DFT results

- hydroxylated monoclinic HfO2(-111) surface (2.3 terminal OH/nm², 2.3 bridging OH/nm²), Cl atom (bonded to Si, and to Hf of the surface; Cl-Si 2.14 Å, Cl-surface Hf 2.96 Å) of intact adsorbed SiMeCl3, surface concentration Γ = 0.76 nm⁻²: r2SCAN+rVV10 (remark: at best metastable, as a reacted form is lower) vertical distance above the highest heavy atom of the adsorbate-free surface 1.3 angstrom
- Si(100)-p(2×2) (clean, buckled dimers), C atom (bonded to 3 H and C) of intact adsorbed Pt(MeCp)Me3, surface concentration Γ = 0.85 nm⁻²: r2SCAN+rVV10 (remark: partly dissociated, with a bond stretched by over 18%; at best metastable, as a reacted form is lower) vertical distance above the highest heavy atom of the adsorbate-free surface 4.3 angstrom
- β-Si3N4 (0001) surface without adsorbates, O atom (in C5MoO5; bonded to C, and to Si of the surface; O-C 1.27 Å, O-surface Si 1.84 Å) of reacted Mo(CO)6 (split into C5MoO5 (on N and Si) and CO (on N and Si)), surface concentration Γ = 0.67 nm⁻²: r2SCAN+rVV10 (remark: the surface is metastable, as it has a lower form; other products may be lower) vertical distance above the highest heavy atom of the adsorbate-free surface 0.9 angstrom
- fluorinated bixbyite In2O3(111) at a bridging F coverage of 3.4 nm⁻², F atom (in F5Mo; bonded to Mo, and to In of the surface; F-Mo 1.95 Å, F-surface In 2.23 Å) of reacted MoF6 (split into F5MoO (with O from the slab, on In) and F (on In)), surface concentration Γ = 0.56 nm⁻²: r2SCAN+rVV10 (remark: other products may be lower) vertical distance above the highest heavy atom of the adsorbate-free surface 0.8 angstrom